First-principles data

When the (110) facet of W6Mo in C2/m (4.3-Å-thick slab) is calculated with PBEsol, the calculated band gap is 0.00 eV.
When the (0001) facet of 4H-silver in P6_3/mmc (16.3-Å-thick slab) is calculated with PBEsol, the surface energy is 1.01 J/m². When Ag (Fm-3m) is measured, the mean surface energy is 1.13 J/m² (solid-vapor interface).
We ran PBE+D3(BJ) on Sb substituting for Mo (site 3 of 4) in ordered MoS1.75Se0.25 in P3m1 (1-in-16 replacement) (remark: doubtful) and found that its net spin moment of the cell is 0.378 μB and its largest spin moment on one atom is 0.056 μB.
When a two-dimensional crystal of CrNbS4 is calculated with PBEsol, the work function is 5.58 eV.
We ran WC on Cr3NiSb4 in P-3m1 and found that its density of states within about 0.4 eV of the Fermi level is 0.690 states/eV per atom, its spin polarisation near the Fermi level is -0.63 % and its largest spin moment on one atom is 2.630 μB.
We ran LDA on a neutral Co vacancy (site 1 of 2) in Co3NiSi8 in I4/mmm (24-atom cell, from the pure elements) (remark: doubtful: it includes the strain energy of another functional's geometry) and found that its formation energy is 3.07 eV.
When a neutral Ta monovacancy in TaNb2WC2 in P3m1 (24-atom cell, chemical potentials of the pure elements) is calculated with LDA (remark: doubtful: it includes the strain energy of another functional's geometry), the formation energy is 5.32 eV.
We ran r2SCAN+D3(BJ)-ATM on a (010)-oriented slab of ordered Sn0.5Si0.5O2 (t_film ≈ 10 Å, surface ∥ parent {110}_tet, Se replacing the outermost O) and found that its density of states within about 0.2 eV of the Fermi level is 0.145 states/eV per atom.